First-principles data

| crystal | space group | theory | states at the Fermi level per eV per atom of its element (Sc 3d) | states at the Fermi level per eV per atom of its element (P 3p) | states at the Fermi level per eV per atom of its element (Se 4p) |
|---|---|---|---|---|---|
| Sc<sub>6</sub>PSe<sub>5</sub> | C2/m | DFT-r2SCAN | 0.85 | 0.017 | 0.050 |